DFT results

[rev-vdW-DF2] CoPS₃ (space group C2/m) (remark: doubtful: two programs disagree under rev-vdW-DF2): density of states within about 0.2 eV of the Fermi level = 0.430 states/eV per atom
[DFT-LDA] Mg4RuZn3 (space group P4/mmm): density of states within about 0.2 eV of the Fermi level = 0.415 states/eV per atom
[WC] Pd2MnGa (space group Fm-3m): density of states within about 0.2 eV of the Fermi level = 0.486 states/eV per atom, mean Fermi velocity = 6.298 10⁵ m/s, spin polarisation near the Fermi level = -19.69 %, largest spin moment on one atom = 3.646 μB
[PBEsol+SOC] Heusler FeCo₂Si, under +5.4% shear between [001] and [110] (remark: doubtful: the average over energy may be far from the value at the Fermi level itself, and can even change the other way): density of states within about 0.2 eV of the Fermi level = 1.155 states/eV per atom
[revTPSS] ordered Mg₀.₈Hg₀.₂Te (space group R-3m): density of states within about 0.2 eV of the Fermi level = 0.202 states/eV per atom
[GGA-PBEsol] Pd₄RuTa (space group F-43m), at the lattice parameters of TaRuNi₄: density of states within about 0.2 eV of the Fermi level = 0.765 states/eV per atom, shear modulus (Hill average) = 238.4 GPa, Young's modulus (Hill average) = 641.4 GPa, elastic constant C11 = 968.5 GPa, elastic constant C12 = 551.5 GPa, elastic constant C44 = 260.7 GPa
[GGA-PBEsol] CoAgNi5 (space group R3m): density of states within about 0.2 eV of the Fermi level = 1.335 states/eV per atom, spin polarisation near the Fermi level = -72.88 %, largest spin moment on one atom = 1.742 μB
[r²SCAN] SnSi7C2 (space group Cm), -1.6% biaxial strain in the (001) plane: density of states within about 0.2 eV of the Fermi level = 0.037 states/eV per atom, energy relative to the unstrained cell = 6.737 meV/atom, mean in-plane stress, positive in tension = -4.002 GPa
[r²SCAN] Ta6AgAu (space group Pm-3): density of states within about 0.2 eV of the Fermi level = 1.415 states/eV per atom
[HSEsol] Ga₂Pd₃Ni₃ (space group Pmmm): density of states within about 0.2 eV of the Fermi level = 0.193 states/eV per atom, spin polarisation near the Fermi level = -15.13 %, largest spin moment on one atom = 0.907 μB
[HSE] Co₄WNb₅ (space group P4/mmm), uniaxial strain ε = -0.75% along [001]: density of states within about 0.2 eV of the Fermi level = 0.671 states/eV per atom, energy relative to the unstrained cell = 0.850 meV/atom, uniaxial stress, positive in tension = -2.705 GPa
[GGA-PBEsol] SmAuO3 (space group Pm-3m) (remark: doubtful): density of states within about 0.2 eV of the Fermi level = 1.799 states/eV per atom
[r2SCAN+rVV10] Fe₇Mn (space group Fm-3m) (remark: doubtful: the average over energy may be far from the value at the Fermi level itself, and can even change the other way): density of states within about 0.2 eV of the Fermi level = 0.732 states/eV per atom
[BEEF-vdW] TaTi3P4 (space group C2), at 16 GPa: density of states within about 0.2 eV of the Fermi level = 0.879 states/eV per atom
[SCAN+rVV10] InPtTi₆ (space group Pm-3), at 3 gigapascals: density of states within about 0.2 eV of the Fermi level = 1.032 states/eV per atom
[GGA-PBEsol] V6Ga2C (space group I4/mmm), +0.75% biaxial strain in the (100) plane (remark: doubtful: the cells may differ in a second way, such as a distortion that only some of them made, so their differences needn't come from the stated change): density of states within about 0.2 eV of the Fermi level = 0.791 states/eV per atom, energy relative to the unstrained cell = -0.508 meV/atom, mean in-plane stress, positive in tension = 0.163 GPa